First-principles data

According to DFT (r2SCAN), zinc-doped GaAlAs2 (P-4m2) with [Zn_Ga] = 1.4×10²¹ cm⁻³ (12.5% of that sublattice) (ordered alloy, neutral dopants in a periodic supercell, undoped r2SCAN lattice parameters, without SOC) (remark: not checked against measurements) has a number of free holes per dopant of 1.

According to DFT (r2SCAN), thallium-doped Si3Ge (P-4m2) with [Tl_Si] = 1.5×10²¹ cm⁻³ (4.17% of that sublattice) (ordered alloy, periodic neutral dopants, 2Si+2Ge neighbor site, undoped r2SCAN lattice parameters, site sym. mm2, w/o SOC) (remark: not checked against measurements; another form is close in energy, and other methods may prefer it) has a number of free holes per dopant of 1.

According to DFT (r2SCAN), Si3Ge:Tl (P-4m2, [Tl] = 7.5×10²⁰ cm⁻³, 2.08% of Si sites) (ordered alloy, periodic neutral dopants, 2Si+2Ge neighbor site, undoped r2SCAN lattice parameters, site sym. mm2, w/o SOC) (remark: not checked against measurements; another form is close in energy, and other methods may prefer it) has a number of free holes per dopant of 1.

At the DFT (r2SCAN) level, bulk InAs (F-43m) in which 1.56% of the indium sites are occupied by calcium (impurity density 2.8×10²⁰ cm⁻³) (non-SOC calculation, ordered array of charge-neutral dopants, undoped r2SCAN+rVV10 cell parameters) (remark: not checked against measurements) shows a number of free holes per dopant of 1.

According to HSE06 on r2SCAN geometries, BAs (F-43m) with 3.12% of the B atoms replaced by Be (1.1×10²¹ cm⁻³) (periodically repeated neutral dopants, lattice constants fixed at the undoped r2SCAN values, no SOC) (remark: not checked against measurements) has a number of free holes per dopant of 1 and a calculated band gap of the undoped host of 1.820 eV.

At the LAK on r2SCAN geometries level, InSb (F-43m) with Sn on 3.12% of the Sb sites (4.5×10²⁰ cm⁻³) (periodic array of neutral dopants, at the undoped r2SCAN+rVV10 lattice, no spin-orbit coupling) (remark: not checked against measurements) shows a number of free holes per dopant of 1.

According to LAK on r2SCAN geometries, diamond (Fd-3m) with 0.781% of the C atoms replaced by B (1.4×10²¹ cm⁻³) (periodically repeated neutral dopants, lattice constants fixed at the undoped r2SCAN values, no SOC) (remark: not checked against measurements) has a number of free holes per dopant of 1.

At the LAK on r2SCAN geometries level, ZnSe (F-43m) with Na on 1.56% of the Zn sites (3.4×10²⁰ cm⁻³) (periodic array of neutral dopants, at the undoped r2SCAN lattice, no spin-orbit coupling) (remark: not checked against measurements) shows a number of free holes per dopant of 1.

According to TASK on r2SCAN geometries, bulk CdTe (F-43m) in which 1.56% of the cadmium sites are occupied by lithium (impurity density 2.3×10²⁰ cm⁻³) (non-SOC calculation, ordered array of charge-neutral dopants, undoped r2SCAN+rVV10 cell parameters) (remark: not checked against measurements) has a number of free holes per dopant of 1.

According to HSE06 on r2SCAN geometries, bulk AlP (F-43m) in which 1.56% of the aluminum sites are occupied by beryllium (impurity density 3.8×10²⁰ cm⁻³) (periodically repeated neutral dopants, lattice constants fixed at the undoped r2SCAN values, no SOC) (remark: not checked against measurements) has a number of free holes per dopant of 1 and a calculated band gap of the undoped host of 2.286 eV.

According to TASK on r2SCAN geometries, BAs (F-43m) with 3.12% of the B atoms replaced by Mg (1.1×10²¹ cm⁻³) (periodically repeated neutral dopants, lattice constants fixed at the undoped r2SCAN values, no SOC) (remark: not checked against measurements) has a number of free holes per dopant of 1.

According to TASK on r2SCAN geometries, bulk AlSb (F-43m) in which 1.56% of the aluminum sites are occupied by magnesium (impurity density 2.7×10²⁰ cm⁻³) (non-SOC calculation, ordered array of charge-neutral dopants, undoped r2SCAN+rVV10 cell parameters) (remark: not checked against measurements) has a number of free holes per dopant of 1.